First-principles data

SiOCH, modeled as methylated amorphous SiO$_2$ with 2.8 Si-CH$_3$ and 1.4 OH per nm², reaction O-H* + RuCpEt(CO)2 → O-RuEt(CO)2* + CpH (RuCpEt(CO)2 = dicarbonyl(cyclopentadienyl)(ethyl)ruthenium) at a full inhibitor layer of acetic acid (bound by AcOH + OH* → C2H3O2* + H2O; 0.7 per nm²), 1.45 nm² cell, gas at 10 Pa by transition-state theory on optB88-vdW//r2SCAN+rVV10 (remark: not checked against measurements; one patch of a glass that a learned potential made; the slab may have a lower form; with estimated vibrations) -> log10 of the site-normalized net reaction rate in s⁻¹ at 150 °C, with competing channels neglected -16.1, log10 of the site-normalized net reaction rate in s⁻¹ at 250 °C, with competing channels neglected -12.3, log10 of the site-normalized net reaction rate in s⁻¹ at 350 °C, with competing channels neglected -9.8